First-principles data

| Compound | Symmetry | Method | Result |
|---|---|---|---|
| Tl$_3$(CO$_3$)F | P6$_3$/m, #176 | DFT (r2SCAN) | O NQCC (absolute value) 6.82 MHz; highest NQR transition frequency for O 1.85 MHz; zz component of the F electric-field-gradient tensor in its principal axis system -1.75 ×10²¹ V/m²; EFG asymmetry (F) 0.00 |
| Sc$_3$CuGa$_2$ | P4/mmm, #123 | DFT (r2SCAN) | Ga NQCC (absolute value) 17.8 MHz; highest NQR transition frequency for Ga 8.88 MHz |
| Sn(AsO4)(OH) | P-1 | DFT (r2SCAN) | As NQCC (absolute value) 28.0 MHz; highest NQR transition frequency for As 14.1 MHz |
| CsRb$_2$PdF$_5$ | P4/mbm, #127 | DFT (r2SCAN) | Rb NQCC (absolute value) 16.4 MHz; highest NQR transition frequency for Rb 8.42 MHz |
| CaZn$_4$Ge$_2$ | P2/m, #10 | DFT (r2SCAN) | Ge NQCC (absolute value) 45.8 MHz; highest NQR transition frequency for Ge 7.62 MHz |
| KHgCoCl$_5$ | C2/c, #15 | r²SCAN+U+rVV10 | Co NQCC (absolute value) 18.3 MHz; highest NQR transition frequency for Co 3.63 MHz |
| PrMnGe | P4/nmm | DFT (r2SCAN) | Ge NQCC (absolute value) 9.22 MHz; highest NQR transition frequency for Ge 1.54 MHz |
| BaCoO2 | P3121 | r²SCAN+U | Co NQCC (absolute value) 44.9 MHz; highest NQR transition frequency for Co 8.84 MHz; zz component of the O electric-field-gradient tensor in its principal axis system 5.84 ×10²¹ V/m²; EFG asymmetry (O) 0.29; O NQCC (absolute value) 3.62 MHz; highest NQR transition frequency for O 1.07 MHz |
| RbKAl$_2$Br$_8$ | R$\bar{3}$, #148 | r²SCAN+rVV10 | K NQCC (absolute value) 0.040 MHz; highest NQR transition frequency for K 0.020 MHz; zz component of the Al electric-field-gradient tensor in its principal axis system -0.27 ×10²¹ V/m²; EFG asymmetry (Al) 0.00; Al NQCC (absolute value) 0.964 MHz; highest NQR transition frequency for Al 0.289 MHz |
| La3Sb2As | Immm | r²SCAN+rVV10 | As NQCC (absolute value) 15.5 MHz; highest NQR transition frequency for As 7.81 MHz |
| KNaSe | Pnma | r²SCAN+rVV10 | Na NQCC (absolute value) 0.571 MHz; highest NQR transition frequency for Na 0.286 MHz; zz component of the Se electric-field-gradient tensor in its principal axis system 2.12 ×10²¹ V/m²; EFG asymmetry (Se) 0.57 |
| Ba$_2$Pt$_6$GaAs | R$\bar{3}$m, #166 | DFT (r2SCAN) | Ga NQCC (absolute value) 46.5 MHz; highest NQR transition frequency for Ga 23.3 MHz; zz component of the As electric-field-gradient tensor in its principal axis system -0.27 ×10²¹ V/m²; EFG asymmetry (As) 0.00; As NQCC (absolute value) 2.06 MHz; highest NQR transition frequency for As 1.03 MHz |
| CrPd$_{14}$Cu | P4/mmm, #123 | DFT (r2SCAN) | Cu NQCC (absolute value) 4.45 MHz; highest NQR transition frequency for Cu 2.22 MHz |
| ScCr$_2$Ga$_4$ | I4/mmm, #139 | DFT (r2SCAN) | Cr NQCC (absolute value) 6.52 MHz; highest NQR transition frequency for Cr 3.26 MHz; zz component of the Ga electric-field-gradient tensor in its principal axis system 3.68 ×10²¹ V/m²; EFG asymmetry (Ga) 0.61; Ga NQCC (absolute value) 15.2 MHz; highest NQR transition frequency for Ga 8.08 MHz |
| TiNi6In | P4/mmm | DFT (r2SCAN) | In NQCC (absolute value) 24.1 MHz; highest NQR transition frequency for In 4.02 MHz |
| K2SrCl4 | Pbam | r²SCAN+rVV10 | Sr NQCC (absolute value) 28.1 MHz; highest NQR transition frequency for Sr 4.52 MHz |
| Zr$_3$NiPtAuZn$_3$ | P$\bar{6}$, #174 | DFT (r2SCAN) | Ni NQCC (absolute value) 23.6 MHz; highest NQR transition frequency for Ni 11.8 MHz; zz component of the Zn electric-field-gradient tensor in its principal axis system -2.57 ×10²¹ V/m²; EFG asymmetry (Zn) 0.96; Zn NQCC (absolute value) 7.58 MHz; highest NQR transition frequency for Zn 2.02 MHz |
| CuBr$_2$·4H$_2$O | P2$_1$/c, #14 | r²SCAN+U+rVV10 | Br NQCC (absolute value) 172 MHz; highest NQR transition frequency for Br 90.5 MHz |
| Hf3PdPt2In2Al | Amm2 | DFT (r2SCAN) | In NQCC (absolute value) 106 MHz; highest NQR transition frequency for In 16.7 MHz; zz component of the Al electric-field-gradient tensor in its principal axis system 0.52 ×10²¹ V/m²; EFG asymmetry (Al) 0.12; Al NQCC (absolute value) 1.83 MHz; highest NQR transition frequency for Al 0.548 MHz |
| Sr$_2$Pd$_6$InSb | C2/m, #12 | DFT (r2SCAN) | In NQCC (absolute value) 463 MHz; highest NQR transition frequency for In 77.0 MHz; zz component of the Sb electric-field-gradient tensor in its principal axis system -9.16 ×10²¹ V/m²; EFG asymmetry (Sb) 0.64; Sb NQCC (absolute value) 120 MHz; highest NQR transition frequency for Sb 33.8 MHz |
| LaMg4Pd2 | P42/mnm | DFT (r2SCAN) | Mg NQCC (absolute value) 6.57 MHz; highest NQR transition frequency for Mg 1.92 MHz; zz component of the Pd electric-field-gradient tensor in its principal axis system 9.32 ×10²¹ V/m²; EFG asymmetry (Pd) 0.39; Pd NQCC (absolute value) 149 MHz; highest NQR transition frequency for Pd 43.4 MHz |
| Mg(NO$_3$)$_2$ | P$\bar{3}$m1, #164 | r²SCAN+rVV10 | N NQCC (absolute value) 0.274 MHz; highest NQR transition frequency for N 0.205 MHz; zz component of the O electric-field-gradient tensor in its principal axis system 22.1 ×10²¹ V/m²; EFG asymmetry (O) 0.90; O NQCC (absolute value) 13.7 MHz; highest NQR transition frequency for O 3.68 MHz |
| AlPaGeO₆ | P3̄1c | DFT (r2SCAN) | O NQCC (absolute value) 3.49 MHz; highest NQR transition frequency for O 0.935 MHz |
| La$_2$NiAuZn | P2$_1$/m, #11 | DFT (r2SCAN) | Zn NQCC (absolute value) 8.28 MHz; highest NQR transition frequency for Zn 2.45 MHz |
| Fr$_3$H$_2$Cl | P$\bar{3}$m1, #164 | r²SCAN+rVV10 | Cl NQCC (absolute value) 0.940 MHz; highest NQR transition frequency for Cl 0.470 MHz |
| MgAg2Zn | Imm2 | DFT (r2SCAN) | Zn NQCC (absolute value) 0.947 MHz; highest NQR transition frequency for Zn 0.284 MHz |
| FeRh$_4$Zn$_2$Ga | P4/mmm, #123 | DFT (r2SCAN) | Ga NQCC (absolute value) 0.383 MHz; highest NQR transition frequency for Ga 0.191 MHz |
| EuNi$_2$Ge$_2$ | I4/mmm, #139 | DFT (r2SCAN) | Ni NQCC (absolute value) 0.201 MHz; highest NQR transition frequency for Ni 0.101 MHz; zz component of the Ge electric-field-gradient tensor in its principal axis system 9.27 ×10²¹ V/m²; EFG asymmetry (Ge) 0.00; Ge NQCC (absolute value) 43.9 MHz; highest NQR transition frequency for Ge 7.32 MHz |
| Ca4AsTe2Br | P2/m | r²SCAN+rVV10 | Br NQCC (absolute value) 30.1 MHz; highest NQR transition frequency for Br 15.9 MHz |
| CaNbIr | P4/nmm | DFT (r2SCAN) | Nb NQCC (absolute value) 54.3 MHz; highest NQR transition frequency for Nb 9.04 MHz |
| BaZrAs2 | R3m | r²SCAN+rVV10 | Zr NQCC (absolute value) 11.2 MHz; highest NQR transition frequency for Zr 3.35 MHz |
| Zr$_2$Ni$_6$Zn | P$\bar{3}$m1, #164 | DFT (r2SCAN) | Ni NQCC (absolute value) 12.4 MHz; highest NQR transition frequency for Ni 6.54 MHz; zz component of the Zn electric-field-gradient tensor in its principal axis system -4.04 ×10²¹ V/m²; EFG asymmetry (Zn) 0.00; Zn NQCC (absolute value) 11.9 MHz; highest NQR transition frequency for Zn 3.58 MHz |